Simulation summary

LAK ΔSCF on r²SCAN geometries run on amorphous Ga-Zn oxide (Ga:Zn = 1:5), random atom, defect-free (remark: not checked against measurements; a learned potential made the glass) finished: mean Ga 2p core-level binding-energy shift over 14 sites (relative to the Ga mean in the defect-free film) = 0.05 eV, shift in Ga 2p core-electron binding energy (ΔCEBE) from the Ga average of the film without defects, minimum of 14 sites = -0.30 eV, Ga 2p binding energy minus its mean over Ga atoms in the defect-free film, highest of 14 sites = 0.21 eV, 1σ width of the Ga 2p core-level shift (CLS) distribution for 14 sites = 0.16 eV, mean O 1s core-level binding-energy shift over 56 sites (relative to the O mean in the defect-free film) = 0.11 eV, shift in O 1s core-electron binding energy (ΔCEBE) from the O average of the film without defects, minimum of 56 sites = -0.53 eV
LAK ΔSCF on r²SCAN geometries run on amorphous Ga-Zn oxide (Ga:Zn = 1:2), Ga atom (with a share of the trapped electrons; neighbours O at 1.87, 1.91 and 1.98 Å; nearest metal Zn at 2.37 Å; 2.91 Å from the defect) at interstitial H (charge -1; as a hydroxyl; nearest metals Zn at 2.3 Å, Zn at 2.4 Å, Zn at 2.4 Å, Zn at 2.7 Å and Ga at 2.9 Å) (remark: not checked against measurements; a learned potential made the glass; it may ionize in a larger cell; metals trap two of the electrons, and in HSE06 such forms are almost never as stable as charge +1; includes a lasting rearrangement of the glass; without the cell's charged background, about 0.2 eV higher per unit of positive charge) finished: EB(Ga 2p) − ⟨EB(Ga 2p, defect-free film)⟩ = -0.92 eV